Computed values

r2SCAN predicts that Co2FeScC (P4/mmm) has a lattice constant a of 3.807 Å and a lattice constant c of 3.796 Å.
PBEsol predicts that Y4SnC2Bi (P-6m2) has a bulk modulus of 84 GPa.
HSE06 gives Ga4C3 (C2/m) an onset of strong absorption (10 per μm) of 3.173 eV, a reflectance at 589 nm of 28.50 %, a refractive index at 589 nm of 3.291, an extinction coefficient at 589 nm of 0.010, a refractive index at 193 nm of 2.544 and an extinction coefficient at 193 nm of 2.090.
r2SCAN predicts that a neutral Ge monovacancy (V_{Ge}) (site 5 of 5) in ordered Sn0.25Ge0.3125Si0.4375 (P3m1) (48-atom cell, from the pure elements) (remark: doubtful) has a formation energy of 1.24 eV.
r2SCAN-L gives a sheet of Cu2CrS4 (I-42m) (1 layer) (remark: doubtful: it includes the strain energy of another functional's geometry) a formation energy of -0.43 eV per atom.
r2SCAN gives MoWNb2C4(11-20) surface (P3m1) (4.4 Å film) a density of states within about 0.2 eV of the Fermi level of 0.559 states/eV per atom.
optB88-vdW gives neutral antisite Hf on the Al sublattice (Hf_{Al}) in Al3IrHf2 (R-3m) (24-atom cell, from the pure elements) (remark: doubtful: it includes the strain energy of another functional's geometry) a formation energy of 1.32 eV.
r2SCAN gives La6SbAs5 (C2/m) a density of states within about 0.4 eV of the Fermi level of 0.116 states/eV per atom.